1. adsorbate-free Al(111), Pt atom (in C8H13Pt; bonded to 7 C, and to Al of the surface) of the adsorbed product of the step Pt(MeCp)Me3 → Pt(MeCp)Me2* + Me*, coverage 0.91 per nm²: PBEsol ΔSCF on r2SCAN+rVV10 geometries (remark: its lab check passed, but had no case like this; its calibration, in a metal, may not carry over; the product may have lower forms; less sure for a transition metal in a compound) BE(Pt 4f7/2) relative to the Fermi edge with single-line experimental calibration 72.60 eV
2. adsorbate-free Pt(111), surface Pt atom (bonded to 9 Pt, and to C of the adsorbate; 0.2 Å above the adsorbate-free surface's top heavy atom; one of 2 alike) beside reacted InMe3 (split into CH3In (on Pt) and 2 × CH3 (on Pt)), coverage 0.94 per nm²: RPBE ΔSCF on r2SCAN+rVV10 geometries (remark: its lab check passed, but had no case like this; other products may be lower) BE(Pt 4f7/2) relative to the Fermi edge with single-line experimental calibration 71.45 eV, E_B(Pt 4f7/2) − E_B(substrate Pt 4f7/2) 0.39 eV